{"formula": "tetragonal perovskite barium titanium oxide", "xc": "HSE06", "calculated VBM–CBM gap [eV]": 3.32, "expt.": "band gap = 3.3 eV (perovskite, approximate)"}